Simulation summary

## Cu3Au-type Ir₃Ti, (001)-plane biaxial strain: +1%
SevenNet-0 (machine-learned potential) results
strain energy: 2.016 meV per atom
half-trace of the in-plane stress tensor (compression negative): 2.171 GPa

## CsCl-type PdMn, (001)-plane biaxial strain: +2.4%
MACE-MPA-0 (machine-learned potential) results
remark: not the ground state
strain energy: 4.522 meV per atom
half-trace of the in-plane stress tensor (compression negative): 2.179 GPa

## CaWO4 (I41/a), +1.12% shear strain between [110] and [001]
r2SCAN meta-GGA results
strain energy: 0.174 meV per atom
σ_shear: 0.384 GPa

## tetragonal CuKO (I4/mmm, No. 139), (001)-plane biaxial strain: +1.5%
DFT (PBEsol) results
strain energy: 2.073 meV per atom
half-trace of the in-plane stress tensor (compression negative): 1.108 GPa